RhCl(PF3)2 on the (100) surface of rhodium by optB88-vdW//rev-vdW-DF2 (remark: the same calculation in rev-vdW-DF2 missed its lab check; a bond is so stretched that an adsorbate may be little more than its pieces; some starts fell apart, so it may be short-lived) -> adsorption energy ΔE_ads (exothermic negative) -4.00 eV, ΔEf (vs. Rh(s), HCl(g), HF(g), PH3(g), H2(g)) -7.02 eV
N2 adsorbed on Mo(110) precovered with 1.8 CH2CHCHCH2 per nm², 1.12 nm² cell by rev-vdW-DF2 (remark: this method missed its lab check on clean surfaces; the layer has a lower arrangement that the search missed) -> adsorption energy ΔE_ads (exothermic negative) -1.58 eV, weakening of adsorption relative to the clean surface (positive if weaker) 0.03 eV
H2 adsorbed on Ir(211) precovered with 2.2 hfac per nm², 1.82 nm² cell, hfac: hexafluoroacetylacetonate by rev-vdW-DF2 (remark: this method missed its lab check on clean surfaces; it may split as it lands) -> adsorption energy ΔE_ads (exothermic negative) -0.31 eV
adsorbed RuCl2(CO)3 on Ru(0001) with preadsorbed Si at 11.8 atoms/nm², supercell area of 1.02 nm² by rev-vdW-DF2 (remark: this method missed its lab check on clean surfaces; the surface itself rearranges; an adsorbed state may be short-lived; it may split as it lands; the layer has a lower arrangement that the search missed) -> adsorption energy ΔE_ads (exothermic negative) -3.50 eV, weakening of adsorption relative to the clean surface (positive if weaker) 1.33 eV